Computed values

Q: What does DFT-r2SCAN give for K2AsS3 (C2/m)?
A: The volume per atom is 30.9 Å^3/atom.